According to G0W0 from r2SCAN, before the exciton, ordered In0.5Al0.5N (space group Pna2_1, No. 33) has a computed G0W0 band gap without excitonic effects of 3.11 eV.
At the G0W0 from r2SCAN, before the exciton level, AlMoO4F (space group C2/c) shows a computed G0W0 band gap without excitonic effects of 6.88 eV.
At the G0W0 from r2SCAN, before the exciton level, Al1 Mg2 Nb1 O6 (space group R3, No. 146) shows a computed G0W0 band gap without excitonic effects of 6.36 eV.
According to G0W0 from r2SCAN, before the exciton, P2 S6 Ti1 (space group Fdd2, No. 43) has a computed G0W0 band gap without excitonic effects of 2.62 eV.